Simulation summary

compound & symmetry & system & functional & computed band gap [eV] \\
\hline
AgCuSe2 & P21/c & - & HSE06 & 0.00 \\
Ba$_{5}$SrLa$_{2}$Cd$_{8}$ & I4/mmm & same cell size and shape as Ba$_{5}$SrLa$_{2}$In$_{8}$ & HSE06 & 0.00 \\
AgI$_{3}$ & R-3m & - & HSE06 & 1.13 \\
InB$_{2}$N$_{3}$ & P6$_{3}$/m & - & HSE06 & 3.12 \\
C26H12Br4FeO2S12 & C2/c & +1% biaxial strain in the (001) plane & r²SCAN+D3(BJ) & 0.00 \\
Co3Au3Sn2 & Pm & +1% uniaxial strain along [010] & HSE12s & 0.00 \\
AgTlCoCl$_{4}$ & I-4 & magnetic ordering: 120° spiral & PBEsol & 0.65 \\
ZnGaAsS & R3m & (0001) biaxial strain, ε = +0.8% & PBEsol & 0.88 \\
BaMnAlIn2 & P4/mmm & - & HSE06 & 0.00 \\
La4O3 & I4/mmm & +1% biaxial strain in the (001) plane, other dimensions held & HSE06 & 0.00 \\
H2Ca2O3 & P-3m1 & - & HSE06 & 5.50 \\
Sc$_{2}$HfPd & P4/mmm & - & LDA & 0.00 \\
CdIn2GeAs4 & I-42m & - & M08-HX & 2.74 \\
cobalt niobate & P4$_{2}$/mnm & - & r²SCAN & 1.39 \\
Bi$_{5}$SiS$_{5}$ & C2/m & - & r²SCAN & 0.00 \\
MoMnPt$_{4}$Al$_{2}$ & P4mm & - & HSE06 & 0.00 \\